First-principles data

MgS [Cm]; MS1; harmonic mean of the directional hole effective masses 0.838 m0
monoclinic HfSSe [C2/m], atomically thin sheet, 5 layers; r2SCAN; harmonic mean of the directional hole effective masses 0.213 m0